DFT results

formula  space group  system  theory  result
Mg4Ir  I4/m  193Ir Mössbauer spectrum  r2SCAN meta-GGA  isomer shift against Ir metal (Ir) 0.17 mm/s
Cs2RbIrBr6  Fm-3m  Mössbauer signal from 193Ir nuclei  r²SCAN+rVV10  isomer shift against Ir metal (Ir) -1.98 mm/s; quadrupole splitting (Ir) 0.00 mm/s
CrRh2Ir  Amm2  193Ir Mössbauer spectrum  r2SCAN meta-GGA  isomer shift against Ir metal (Ir) 0.90 mm/s
Y3Mg3IrCuGa  P-6  Mössbauer signal from 193Ir nuclei  r2SCAN meta-GGA  isomer shift against Ir metal (Ir) 2.19 mm/s
IrSbAs  P21/c  193Ir Mössbauer spectrum  r2SCAN meta-GGA  isomer shift against Ir metal (Ir) -0.35 mm/s
Sc3Ir2  P-3m1  Mössbauer signal from 193Ir nuclei  r2SCAN meta-GGA  isomer shift against Ir metal (Ir) 2.31 mm/s
Ba2IrBiN  P4/mmm  193Ir Mössbauer spectrum  r²SCAN+rVV10  isomer shift against Ir metal (Ir) 1.98 mm/s
Mg2RhIr  Fm-3m  Mössbauer signal from 193Ir nuclei  r2SCAN meta-GGA  isomer shift against Ir metal (Ir) -0.13 mm/s; quadrupole splitting (Ir) 0.00 mm/s
CrSnIrO6  P4_2nm  Mössbauer signal from 193Ir nuclei  r2SCAN meta-GGA  isomer shift against Ir metal (Ir) -0.34 mm/s
NiIr  R-3m  Mössbauer signal from 193Ir nuclei  r2SCAN meta-GGA  isomer shift against Ir metal (Ir) 0.46 mm/s
Gd2IrPb  P4/mmm  Mössbauer signal from 193Ir nuclei  r2SCAN meta-GGA  isomer shift against Ir metal (Ir) 1.81 mm/s
Hf3Fe2Ir  P4/mmm  Mössbauer signal from 193Ir nuclei  r2SCAN meta-GGA  isomer shift against Ir metal (Ir) 1.19 mm/s
BaNiIrGe2  I-4m2  Mössbauer signal from 193Ir nuclei  r2SCAN meta-GGA  isomer shift against Ir metal (Ir) 0.14 mm/s
RhIr2  P-3m1  Mössbauer signal from 193Ir nuclei  r2SCAN meta-GGA  isomer shift against Ir metal (Ir) 0.25 mm/s
BaIrO4  P-1  Mössbauer signal from 193Ir nuclei  r2SCAN meta-GGA  isomer shift against Ir metal (Ir) 1.04 mm/s
TiRh2Ir  P4/mmm  Mössbauer signal from 193Ir nuclei  r2SCAN meta-GGA  isomer shift against Ir metal (Ir) 1.14 mm/s